DFT results

1. Mn on the Ni site at the (101) twin boundary in MnP-type NiSi, substituting on the most compressed Ni site, one solute atom per 1.01 nm²: DFT-r2SCAN (remark: not checked against measurements) segregation energy from a substitutional site in bulk NiSi (negative if bound) 0.61 eV
2. Ni substituting for Si at the coincidence interface of Pnma NiSi(010) with Ta-terminated WC-type TaN(0001), one antisite atom per 1.42 nm², matched at 5:19 surface cells, rotated by 7.4°, TaN strained by 3.5% and -3%: DFT-r2SCAN (remark: not checked against measurements; an idealized interface, with no sites tried inside the TaN) segregation energy from a substitutional site in bulk NiSi (negative if bound) (most stable site) -1.80 eV